Simulation summary

r²SCAN+rVV10 with HSE06 band edges run on C16H12N2O8 (space group P-1), F on O's site, site 2i at 0.31 0.17 0.72 finished: donor level (+/0) above E_v = 0.85 eV, donor ionization energy (+/0) = 2.40 eV, acceptor ionization energy (0/−) = 2.83 eV, acceptor level (0/−) below E_c = 0.41 eV
hybrid DFT (HSE06) run on orthorhombic Ba2SrO3 (space group Immm), point defect Cr_{Sr} finished: triple donor level (3+/2+) above E_v = 0.91 eV, triple donor level (3+/2+) below E_c = 2.64 eV, double donor level (2+/+) above E_v = 2.00 eV, double donor level (2+/+) below E_c = 1.54 eV, donor level (+/0) above E_v = 2.66 eV, donor ionization energy (+/0) = 0.88 eV
r²SCAN with HSE06 band edges run on wurtzite-derived Mg2SbN3 (space group Cmc2_1), substitutional vanadium on the magnesium site (remark: further charges may be stable) finished: triple donor level (3+/2+) above E_v = 0.64 eV, triple donor level (3+/2+) below E_c = 2.06 eV, double donor level (2+/+) above E_v = 1.51 eV, double donor level (2+/+) below E_c = 1.19 eV
hybrid DFT (HSE06) run on LiBaAs (space group P-6m2), C on As's site finished: acceptor ionization energy (0/−) = 0.87 eV, acceptor level (0/−) below E_c = 0.36 eV
r²SCAN with HSE06 band edges run on C-type scandia, point defect S_{O} (remark: further charges may be stable) finished: transition level (4+/2+) above E_v = 1.45 eV, transition level (4+/2+) below E_c = 4.24 eV, transition level (2+/0) above E_v = 1.89 eV, transition level (2+/0) below E_c = 3.80 eV
r²SCAN with HSE06 band edges run on Ba2CaTeO6 (space group Fm-3m), Ba vacancy (remark: further charges may be stable) finished: double acceptor level (−/2−) above E_v = 1.03 eV, double acceptor level (−/2−) below E_c = 4.19 eV
r²SCAN with HSE06 band edges run on orthorhombic CuInHfS4 (space group Imma), point defect Sn_{In} finished: donor level (+/0) above E_v = 1.28 eV, donor ionization energy (+/0) = 0.02 eV, acceptor ionization energy (0/−) = 1.28 eV, acceptor level (0/−) below E_c = 0.02 eV
r²SCAN+rVV10 with HSE06 band edges run on cubic zinc telluride (ZnTe) (space group F-43m), point defect Ti_{Zn} finished: double donor level (2+/+) above E_v = 0.15 eV, double donor level (2+/+) below E_c = 2.17 eV, donor level (+/0) above E_v = 0.77 eV, donor ionization energy (+/0) = 1.55 eV
hybrid DFT (HSE06) run on monoclinic Ga4TiO8 (space group C2/m), point defect N_{O}, Wyckoff site 4i, x = 0.35, y = 0, z = 0.54 finished: donor level (+/0) above E_v = 1.17 eV, donor ionization energy (+/0) = 3.10 eV, acceptor ionization energy (0/−) = 1.50 eV, acceptor level (0/−) below E_c = 2.76 eV
r²SCAN with HSE06 band edges run on orthorhombic MgZnO2 (space group Pmc2_1), point defect Li_{Mg} (remark: further charges may be stable) finished: acceptor ionization energy (0/−) = 1.21 eV, acceptor level (0/−) below E_c = 2.65 eV
DD-RSH-CAM run on orthorhombic MgCdTe2 (space group Pmc2_1), point defect H_{i} finished: transition level (+/−) above E_v = 1.59 eV, transition level (+/−) below E_c = 1.37 eV
hybrid DFT (HSE06) run on triclinic Ge7Si25 (space group P1), point defect P_{Ge}, on the 1a site, fractional coordinates 0.87, 0.37, 0.75 finished: donor level (+/0) above E_v = 1.04 eV, donor ionization energy (+/0) = 0.03 eV
hybrid DFT (HSE06) run on AgScS2 (space group P-3m1), interstitial H finished: transition level (+/−) above E_v = 1.48 eV, transition level (+/−) below E_c = 0.46 eV
r²SCAN+rVV10 with HSE06 band edges run on cubic Tl3VSe4 (space group I-43m), point defect H_{i} finished: donor level (+/0) above E_v = 1.39 eV, donor ionization energy (+/0) = 0.92 eV, acceptor ionization energy (0/−) = 1.98 eV, acceptor level (0/−) below E_c = 0.32 eV
DFT (r2SCAN) run on monoclinic HZO (HfZrO4) (space group Pc), (V_{O}–V_{Zr}) defect complex, ordered mixed crystal (remark: the host may rearrange around v_O–v_Zr(+2); a lower state of v_O–v_Zr(+2) may be missing; the host may rearrange around v_O–v_Zr(+1)) finished: double donor level (2+/+) above E_v = 0.45 eV
r²SCAN+rVV10 with HSE06 band edges run on sulvanite Cu3NbTe4 (space group P-43m), point defect Nb_{i} finished: double donor level (2+/+) above E_v = 0.35 eV, double donor level (2+/+) below E_c = 1.17 eV, donor level (+/0) above E_v = 1.03 eV, donor ionization energy (+/0) = 0.49 eV, acceptor ionization energy (0/−) = 1.33 eV, acceptor level (0/−) below E_c = 0.19 eV
hybrid DFT (HSE06) run on tetragonal LiBeP (space group P4/nmm), point defect V_{Li} finished: acceptor ionization energy (0/−) = 0.03 eV, acceptor level (0/−) below E_c = 1.74 eV
r²SCAN with HSE06 band edges run on Mg5Se4S (space group Immm), Tb on Mg's site, site 4i at 0 0 0.41 (remark: 4f levels left out) finished: donor level (+/0) above E_v = 2.68 eV, donor ionization energy (+/0) = 0.01 eV
hybrid DFT (HSE06) run on Pd(NO3)2 (space group P21/c), Pd vacancy finished: acceptor ionization energy (0/−) = 0.39 eV, acceptor level (0/−) below E_c = 3.15 eV, double acceptor level (−/2−) above E_v = 1.90 eV, double acceptor level (−/2−) below E_c = 1.64 eV
DD-RSH-CAM run on Na14Mg2Te9 (space group P-3), Te vacancy, site 1a at 0 0 0 (remark: further charges may be stable) finished: double donor level (2+/+) above E_v = 2.29 eV, double donor level (2+/+) below E_c = 1.73 eV, donor level (+/0) above E_v = 2.84 eV, donor ionization energy (+/0) = 1.19 eV
PBE0 run on bixbyite indium(III) oxide, (Mg_{In}–V_{In}) defect complex (remark: the host may rearrange around Mg_In–v_In(+1)) finished: donor level (+/0) above E_v = 1.12 eV
hybrid DFT (HSE06) run on baddeleyite-type hafnia, (C_{O}–N_{O}) defect complex (remark: a level of C_O–N_O may be missing) finished: triple donor level (3+/2+) above E_v = 2.87 eV, triple donor level (3+/2+) below E_c = 2.82 eV, double donor level (2+/+) above E_v = 3.20 eV, double donor level (2+/+) below E_c = 2.49 eV, transition level (+/3−) above E_v = 3.69 eV, transition level (+/3−) below E_c = 2.00 eV
r²SCAN with HSE06 band edges run on tetragonal yttrium oxyfluoride (space group P4/nmm), point defect S_{F} finished: triple donor level (3+/2+) above E_v = 0.12 eV, triple donor level (3+/2+) below E_c = 6.52 eV, double donor level (2+/+) above E_v = 0.84 eV, double donor level (2+/+) below E_c = 5.79 eV, transition level (+/−) above E_v = 2.03 eV, transition level (+/−) below E_c = 4.61 eV
DD-RSH-CAM run on zinc-blende aluminum antimonide, point defect Mg_{Al} finished: acceptor ionization energy (0/−) = 0.06 eV, acceptor level (0/−) below E_c = 1.75 eV
r²SCAN with HSE06 band edges run on zircon-type holmium orthoarsenate, point defect N_{O} (remark: 4f levels left out) finished: acceptor ionization energy (0/−) = 2.94 eV, acceptor level (0/−) below E_c = 3.13 eV
DD-RSH-CAM run on Ca4P6O19 (space group P-1), F on O's site, site 2i at 0.18 0.97 0.44 finished: transition level (+/−) above E_v = 6.55 eV, transition level (+/−) below E_c = 3.58 eV
DFT (r2SCAN) run on monoclinic IGZO (InGaZnO4) (space group P2/m), (N_{O}–V_{Zn}) defect complex, ordered mixed crystal (remark: N_O–v_Zn(-3) can rearrange into a lower defect; N_O–v_Zn can rearrange into a lower defect; at or just beyond a band edge in HSE06) finished: triple acceptor level (2−/3−) above E_v = 2.37 eV
DD-RSH-CAM run on WMoSe4 (space group P-6m2), Se vacancy, site 2i at 2/3 1/3 0.37 finished: acceptor ionization energy (0/−) = 0.77 eV, acceptor level (0/−) below E_c = 0.64 eV
r²SCAN with HSE06 band edges run on Mg2ZnO3 (space group Cmc21), N on O's site, site 4a at 0 0.33 0.89 finished: acceptor ionization energy (0/−) = 2.58 eV, acceptor level (0/−) below E_c = 1.71 eV
hybrid DFT (HSE06) run on orthorhombic Zn2AlO2N (space group Cmc2_1), point defect S_{N} finished: donor level (+/0) above E_v = 3.26 eV, donor ionization energy (+/0) = 0.05 eV
hybrid DFT (HSE06) run on ZnZrNb2O8 (space group P2), Nb on Zr's site finished: donor level (+/0) above E_v = 3.75 eV, donor ionization energy (+/0) = 1.11 eV, acceptor ionization energy (0/−) = 4.26 eV, acceptor level (0/−) below E_c = 0.59 eV
r²SCAN+rVV10 with HSE06 band edges run on monoclinic InGa2As3 (space group Cc), point defect V_{As}, on the 4a site, fractional coordinates 0.36, 0.41, 0.11 finished: donor level (+/0) above E_v = 0.51 eV, donor ionization energy (+/0) = 0.50 eV, acceptor ionization energy (0/−) = 0.59 eV, acceptor level (0/−) below E_c = 0.42 eV